(010) monoclinic ordered Al0.5Ga0.5As surface in Cm, 11.9 Å thick by r2SCAN meta-GGA → IP 5.49 eV
(11-20) trigonal Al2 As3 Ga1 surface in P3m1, 6.0 Å thick by DFT-LDA → IP 5.48 eV
(11-20) rhombohedral Ba1 Br1 P1 Yb1 surface in R3m, 6.7 Å thick by DFT (PBE) (remark: 4f levels left out) → IP 3.14 eV
(110) F1 Li1 surface, 7.2 Å thick by PBE+D3(BJ) → IP 7.10 eV [observed: F1 Li1 (Fm-3m): ionisation energy = 12 eV (approximate value, top of F 2p valence band)]